LaRh [P21/m] by optB88-vdW → atomic volume 24.4 A^3/atom
tetragonal Fe2NpSi2 [I4/mmm, No. 139] by SevenNet-0 (machine-learned potential) → atomic volume 14.2 A^3/atom
BaCaCdAsBi [Cmc21] by HSE06 → atomic volume 31.8 A^3/atom
cubic AuTiTl [F-43m, No. 216] by r2SCAN → atomic volume 21.4 A^3/atom
orthorhombic Cu2HgS2SiTe2 [Fmm2, No. 42] by PET-OMAD-S (machine-learned potential) → atomic volume 23.0 A^3/atom
Sr2Sb2O2S3 [C2/m] by PBEsol → atomic volume 21.3 A^3/atom
monoclinic AuCuK4P2 [C2/m, No. 12] by PBEsol → atomic volume 26.2 A^3/atom
hexagonal IrSeTeZr6 [P-62c, No. 190] by PBEsol → atomic volume 20.3 A^3/atom